Computed values

Formula & Case & Functional & Remark & Initial-state O 1s binding-energy shift (relative to its element's mean in the defect-free film) [eV] & Initial-state O 1s binding-energy shift (relative to the same atom without the defect) [eV] \\
\hline
amorphous InGaZnO4 & O atom (bonded to 1 In and 2 Zn; 1.63 Å from the defect) at interstitial H (charge -1; as a hydroxyl; nearest metals In at 2.4 Å, Zn at 2.5 Å, Ga at 2.6 Å, Zn at 2.9 Å and In at 3.0 Å) & r2SCAN & not checked against measurements; a learned potential made the glass; the structure isn't a minimum in HSE06; it may ionize in a larger cell; metals trap two of the electrons, and in HSE06 such forms are almost never as stable as charge +1; without the cell's charged background, about 0.2 eV higher per unit of positive charge; with the core hole its sign may differ & -0.41 & 0.31 \\